Calculated properties

We ran MACE-MPA-0 (machine-learned potential) on a neutral Na-on-Tl antisite defect in monoclinic AsNa$_2$Tl (space group No. 11) (supercell size: 32 atoms, reference: pure elements) and found that its formation energy E$_f$ is -0.15 eV.